Computed values

PBEsol predicts that the P21/c monoclinic phase of Hf<sub>0.5</sub>Zr<sub>0.5</sub>O<sub>2</sub> with Ga dopants at 6.25% of cation sites and charge-neutralizing O vacancies at 1.56% of sites (polar-phase (111) in-plane lattice, ε<sub>∥</sub> = +2%, this phase in its lowest-energy epitaxial orientation, single quasirandom Hf<sub>15</sub>Zr<sub>15</sub>Ga<sub>2</sub>O<sub>63</sub> supercell) (remark: not checked against measurements) has an ε<sub>r</sub>^S (static, mean) of 22.0, an out-of-plane static permittivity at fixed strain, long axis about 55° and twofold axis about 55° from the film normal, with the normal inside the obtuse monoclinic angle of 22.4, a direction-averaged optical permittivity of 5.24, a smallest principal component of the clamped static dielectric tensor of 19.5, an intermediate principal component of the static permittivity tensor (clamped) of 21.4 and a largest principal static dielectric constant at fixed strain of 25.1.
r2SCAN gives fcc-Cu(111)/rs-TiN(111)/fcc-Cu(111) with an Ti-terminated, 7-atomic-layer TiN film (stack listed bottom to top, 13:9:13 surface unit cells, maximum strain 1%, twist between close-packed rows of successive crystals 14° then 14°, leads aligned) (remark: an idealized interface) an interlayer separation, lower copper to TiN of 2.23 Å, a closest Cu-N approach between the lower Cu and the TiN of 3.34 Å and a closest Cu-Ti approach between the lower Cu and the TiN of 2.44 Å.
r2SCAN on r2SCAN+rVV10 geometries predicts that the reaction Si-O + HCl → Si-Cl + H-O of one molecule with one Si-O bond in amorphous Si2N2O (at the bond with the lowest transition state found) (remark: barely checked against measurements; a learned potential made the glass; probably about 0.2 eV too low, to judge by coupled cluster on molecules; the molecule may have easier ways to react; the attacked bond doesn't fully break) has a barrier height from the molecule's lowest-energy configuration adjacent to the bond of 0.39 eV.
rev-vdW-DF2//r2SCAN+rVV10 predicts that (benzene)(1,3-cyclohexadiene)ruthenium adsorbed on a full inhibitor layer of (dimethylamino)trimethylsilane (bound by SiMe3(NMe2) + H* → SiC3H9* + C2H7N; 2.8 per nm²), less one molecule per cell, on a-SiO<sub>2</sub> with an OH site density of 4.1 sites/nm² (in-plane cell area 1.45 nm²) (remark: not checked against measurements; one patch of a glass that a learned potential made; the slab has a lower form) has an E<sub>ads</sub> of the molecule (negative = bound) of -0.59 eV.
optB88-vdW//rev-vdW-DF2 predicts that the reaction 3 RhCp(CO)2(g) + 8 SiH3Cl(g) → Rh3Si4(s) + 3 CpH(g) + 4 SiCl2(g) + 6 CO(g) + 21/2 H2(g) (remark: this method missed its lab check, putting depositions too far uphill) has a ΔE<sub>elec</sub> of reaction of 4.06 eV, a reaction free energy ΔG(T = 200 °C, p<sub>i</sub> = 1 bar for each gas) of -4.08 eV, a reaction free energy ΔG(T = 300 °C, p<sub>i</sub> = 1 bar for each gas) of -5.62 eV and a reaction free energy ΔG(T = 400 °C, p<sub>i</sub> = 1 bar for each gas) of -7.17 eV.
r2SCAN+rVV10 gives the reaction CH3* + H* → CH4(g) (recombinative desorption) at neighbouring atoms of two dimers in one row (Ge-CH3 and Ge-H) on Si(001)-(2×1) with no spectator adsorbates around the reaction site (in-plane supercell area 2.36 nm²) (remark: the reference surface relaxed to a lower form) a zero-point energy correction to the activation energy of -0.11 eV and a zero-point vibrational energy (ZPVE) correction to the reaction energy for forming the separated products of 0.01 eV.
PBEsol on rescaled r2SCAN geometries predicts that a freestanding 0.71-nm-thick (111)-oriented thin film of scandium trialuminide [Pm-3m, #221] (slab of 3 atomic layers, ordered Cl adlayer (3.5 atoms/nm²) on the top surface, 300 K, transport along [1-21]) (remark: not checked against measurements) has a ballistic conductance per unit width for a Fermi level shift of -0.2 eV of 3.18 G₀/nm, a ballistic conductance per unit width for a Fermi level shift of -0.1 eV of 2.57 G₀/nm, a ballistic conductance per unit width for a Fermi level shift of +0.1 eV of 3.41 G₀/nm and a ballistic conductance per unit width for a Fermi level shift of +0.2 eV of 3.58 G₀/nm.
r2SCAN predicts that an O atom (bonded to 2 Ga and 2 Zn; 2.49 Å from the defect) at an O vacancy holding one H (charge +1; as H on metal; the missing O was bonded to 2 Ga and 2 Zn; nearest metals Ga at 1.8 Å, Ga at 2.3 Å, Zn at 2.3 Å, Zn at 2.5 Å and Zn at 3.2 Å) in amorphous In-Ga-Zn oxide (In:Ga:Zn = 1:3:6) (remark: such values missed their lab check; a learned potential made the glass) has a ¹⁷O NMR quadrupolar coupling parameter C_Q of -2.66 MHz and a η (EFG) of 0.64.
optB88-vdW//rev-vdW-DF2 predicts that MoOCl<sub>4</sub>* → MoOCl<sub>3</sub>* + Cl* on Mo(110) already carrying 14.3 × 10¹⁴ Zn adatoms/cm² (slab cell with a surface area of 1.12 nm²) (remark: the same calculation in rev-vdW-DF2 missed its lab check on clean surfaces' barriers; DFT didn't follow the whole path) has an activation energy from the adsorbed reactant of 0.43 eV and an apparent activation energy relative to the gas-phase reactant of -2.19 eV.
optB88-vdW//r2SCAN+rVV10 predicts that the reaction O-H* + AlMe3 → O-AlMe2* + CH4 (AlMe3 = trimethylaluminium) at a full inhibitor layer of bis(dimethylamino)dimethylsilane (bound by SiMe2(NMe2)2 + H* → SiC4H12N* + C2H7N; 1.8 per nm²), less one molecule per cell, on a-Al<sub>2</sub>O<sub>3</sub> with an OH site density of 7.2 sites/nm² (in-plane cell area 1.11 nm²) (remark: not checked against measurements; one patch of a glass that a learned potential made; the slab has a lower form) has a ΔE<sub>TS</sub> (vs. separated reactants) of -0.95 eV, an activation energy from the adsorbed state of 0.80 eV, a change in transition-state energy due to the inhibitor (inhibited − uninhibited, most favorable site on each) of 0.53 eV, a reaction energy with the products still adsorbed, referenced to the separated reactants of -3.01 eV and a reaction energy to the fully separated products, referenced to the separated reactants of -2.67 eV.
r2SCAN+rVV10//rev-vdW-DF2 gives AlCl<sub>2</sub>(ads) → AlCl(ads) + Cl(ads) on Al-terminated γ-TiAl(110) (remark: the same calculation in rev-vdW-DF2 missed its lab check; the slab's lower magnetic state isn't used) an activation energy from the adsorbed reactant of 0.36 eV.
r2SCAN gives an O vacancy in an W(110)/amorphous SiO<sub>2</sub>/W(110) stack with 1.8 more O per nm² (N = 8.8×10¹³ cm⁻², a-SiO<sub>2</sub> site coordinated to 2 Si, 8.0 Å from the electrode's outermost plane at interface 2) (remark: one site in one model; includes a wider rearrangement of the stack; not checked against measurements) an E^f at E<sub>F</sub> of the metal electrode, vs. O<sub>2</sub> molecules of 5.86 eV, an oxygen scavenging energy of this site, with the O ending as an interstitial in the electrode interior (negative = favorable) of 6.27 eV and an energy to move O from this site to the nearer interface (negative if favorable) of 1.74 eV.